{"formula": "V_O–F complex near the Al2O3/GaN(0001) interface", "case": "1.1 Å into amorphous Al2O3 from interface 1 (Ga face, (0001), of GaN)", "xc": "HSE06", "remark": "one site in one model; includes a wider rearrangement of the stack; a lower structure may be missing; not checked against measurements", "binding energy (positive if bound) relative to interstitial F 5.2 Å into the amorphous Al2O3 (Fermi level at the VBM of GaN) [eV]": 1.73, "binding energy (positive if bound) relative to interstitial F 5.2 Å into the amorphous Al2O3 (Fermi level at mid-gap of GaN) [eV]": 1.73}